Simulation summary

Compound, Symmetry, Case, Functional, Result
In₂Ga₅P₇, #160, under uniaxial strain of +3% in the [0001] direction, r²SCAN, unit-cell edge length a 3.920 angstrom; c-axis lattice parameter 69.95 angstrom; D_calc 4.255 g/cc; mean nearest-neighbor separation 2.421 angstrom; minimum first-shell distance around Ga 2.390 angstrom; longest center-to-vertex distance in the Ga coordination polyhedron 2.405 angstrom
Ta₄Mo₃Ir, #47, +0.8% (001) biaxial strain, r²SCAN, unit-cell edge length a 3.252 angstrom; unit-cell parameter b 4.563 angstrom; c-axis lattice parameter 8.960 angstrom; D_calc 15.04 g/cc; mean nearest-neighbor separation 2.756 angstrom; minimum first-shell distance around Ta 2.730 angstrom
AlGaN₂, #156, under uniaxial strain of -1.2% in the [112̄0] direction, HSE06, unit-cell edge length a 3.133 angstrom; c-axis lattice parameter 15.37 angstrom; D_calc 4.795 g/cc; mean nearest-neighbor separation 1.902 angstrom; minimum first-shell distance around Ga 1.921 angstrom; longest center-to-vertex distance in the Ga coordination polyhedron 1.955 angstrom
Al₂InAs₃, #36, under uniaxial strain of -1.5% in the [001] direction, HSE06, unit-cell edge length a 12.34 angstrom; unit-cell parameter b 7.131 angstrom; c-axis lattice parameter 6.640 angstrom; D_calc 4.473 g/cc; mean nearest-neighbor separation 2.480 angstrom; minimum first-shell distance around In 2.622 angstrom